First-principles data

Compound; Symmetry; Functional; Formation energy from the elements [eV per atom]
VHfF6; #225; hybrid DFT (HSE06); -3.72